Computed values

ordered Hf$_{2}$CoNiSi$_{0.5}$Ge$_{3.5}$ (Cm) was studied in HSE06, where its volume per atom equals 15.2 Å³/atom.
the Ca$_{2}$AgCu$_{2}$(010) surface (C2/c) (8.4 Å film) was studied in PET-MAD-S 1.6 (machine-learned potential), where its specific surface energy equals 0.86 J/m².